According to DFT-PBEsol, Au1 Ge3 Sr1 (I4mm, no. 107) has a calculated VBM–CBM gap of 0.0 eV.
At the HSE12s+SOC level, Si2 Ta1 (Cmcm, no. 63) shows a calculated VBM–CBM gap of 0.0 eV. In experiments on Si2 Ta1 (P6222), the band gap is 0 eV (a metal, no gap).